Simulation summary

The Se_Ti defect in LiNbO3-type zinc metatitanate (1/8 substitution) was studied in DFT (r2SCAN), where its unit cell dimension a equals 5.098 Å, its lattice constant c equals 13.98 Å, its average bond length at the dopant site (3 nearest neighbors) equals 1.765 Å and its ΔV_atom/V_atom equals 1.866 %.
Within r2SCAN+rVV10, the (110) surface of K2NaCrF6 in Fm-3m (11.7 Å film) (remark: doubtful: it includes the strain energy of another functional's geometry) is found to have a surface energy per unit area of 0.61 J m⁻².
Within SevenNet-l3i5 (machine-learned potential), the Cu_Cd defect (site 2 of 2) in BeCd3O4 in #31 (1/12 substitution) is found to have a substitution energy of 1.60 eV.
Within HISS, the N_i^{×} defect in CoGa2Zr in #63 (32-atom supercell) is found to have an average DOS within approximately ±0.4 eV of the Fermi level of 0.327 states/eV per atom.